At the WC level, Tl4SnSe8 (space group R3m) (using the In4SnSe8 cell parameters) shows a theoretical VBM–CBM gap of 0.00 eV.
At the DFT-HSE06 level, Cu3AgZn2Si2Se8 (space group C2) shows a theoretical VBM–CBM gap of 1.52 eV.
According to DFT-PBEsol, CaSn2S3 (space group P-3m1) has a theoretical VBM–CBM gap of 0.30 eV.
At the DFT-HSE06 level, YZnPb (space group P6_3/mmc) shows a theoretical VBM–CBM gap of 0.00 eV.
At the DFT-r2SCAN level, magnesium silicide (Mg2Si) (space group Pnma) (-0.8% [001] uniaxial strain) shows a theoretical VBM–CBM gap of 0.00 eV. In experiments on unstrained Mg2Si (antifluorite, Fm-3m), the band gap is 0.77 eV (0 K).
According to DFT-r2SCAN, Zr6FeSb2 (space group P-62m) has a theoretical VBM–CBM gap of 0.00 eV.
At the DFT-HSE06 level, VPt3Se5Te3 (space group P3m1) shows a theoretical VBM–CBM gap of 0.00 eV.
According to DFT-r2SCAN, Fe3Pt2 (space group P-3m1) (using the Fe3Ni2 cell parameters) has a theoretical VBM–CBM gap of 0.00 eV.